{"formula": "Hf3Zr3VBi2", "sg": "P-62m", "xc": "DFT-r2SCAN", "modulus of the V atomic spin moment with SO coupling [Bohr magnetons]": 1.15}
{"formula": "FeNi₂Ir", "sg": "P4/mmm, no. 123", "xc": "DFT-r2SCAN", "modulus of the Fe atomic spin moment with SO coupling [Bohr magnetons]": 3.22, "modulus of the Ni atomic spin moment with SO coupling [Bohr magnetons]": 0.86, "modulus of the Ir atomic spin moment with SO coupling [Bohr magnetons]": 0.60, "net spin magnetic moment including spin–orbit interaction [μB per formula unit]": 5.31}
{"formula": "Li₄CoIrO₆", "sg": "C2, no. 5", "xc": "r²SCAN+U", "modulus of the Ir atomic spin moment with SO coupling [Bohr magnetons]": 0.72}
{"formula": "Li₃Np₃TiS₈", "sg": "R3̄m, no. 166", "xc": "DFT-r2SCAN", "modulus of the Np atomic spin moment with SO coupling [Bohr magnetons]": 3.35, "modulus of the Ti atomic spin moment with SO coupling [Bohr magnetons]": 0.46, "net spin magnetic moment including spin–orbit interaction [μB per formula unit]": 11.62}
{"formula": "CsBiFeCl₆", "sg": "C2, no. 5", "xc": "r²SCAN+U+rVV10", "modulus of the Fe atomic spin moment with SO coupling [Bohr magnetons]": 3.63, "net spin magnetic moment including spin–orbit interaction [μB per formula unit]": 4.00}
{"formula": "NiTeSe₄", "sg": "C2/m, no. 12", "xc": "r²SCAN+rVV10", "modulus of the Ni atomic spin moment with SO coupling [Bohr magnetons]": 0.30, "net spin magnetic moment including spin–orbit interaction [μB per formula unit]": 0.28}
{"formula": "Mn₄NiAuN₂", "sg": "P6̄m2, no. 187", "xc": "DFT-r2SCAN", "modulus of the Mn atomic spin moment with SO coupling [Bohr magnetons]": 3.26, "modulus of the Ni atomic spin moment with SO coupling [Bohr magnetons]": 0.47}
{"formula": "SrIn₂NpBr₈", "sg": "P2/m, no. 10", "xc": "r²SCAN+U", "modulus of the Np atomic spin moment with SO coupling [Bohr magnetons]": 2.87}
{"formula": "CeCu₄Hg", "sg": "F4̄3m, no. 216", "xc": "DFT-r2SCAN", "modulus of the Ce atomic spin moment with SO coupling [Bohr magnetons]": 0.48}
{"formula": "Tl₃Ce₂BiS₆", "sg": "C2/m, no. 12", "xc": "r²SCAN+rVV10", "modulus of the Ce atomic spin moment with SO coupling [Bohr magnetons]": 0.97}
{"formula": "Tl₂MnF₅·H₂O", "sg": "Cmcm, no. 63", "xc": "r²SCAN+U+rVV10", "modulus of the Mn atomic spin moment with SO coupling [Bohr magnetons]": 3.28}
{"formula": "TlCaMnCl₅", "sg": "C2/c, no. 15", "xc": "r²SCAN+U+rVV10", "modulus of the Mn atomic spin moment with SO coupling [Bohr magnetons]": 4.35}
{"formula": "AuCu3-type PuPd₃", "sg": "Pm3̄m, no. 221", "xc": "DFT-r2SCAN", "modulus of the Pu atomic spin moment with SO coupling [Bohr magnetons]": 4.34}
{"formula": "La₃Co₃Bi", "sg": "P2₁/m, no. 11", "xc": "DFT-r2SCAN", "modulus of the La atomic spin moment with SO coupling [Bohr magnetons]": 0.16, "modulus of the Co atomic spin moment with SO coupling [Bohr magnetons]": 1.71}
{"formula": "Cr4SnSe8", "sg": "F-43m", "xc": "DFT-r2SCAN", "modulus of the Cr atomic spin moment with SO coupling [Bohr magnetons]": 2.92, "net spin magnetic moment including spin–orbit interaction [μB per formula unit]": 11.95}
{"formula": "K₄TlNp₃O₁₂", "sg": "Im3̄m, no. 229", "xc": "r²SCAN+U", "modulus of the Np atomic spin moment with SO coupling [Bohr magnetons]": 1.02}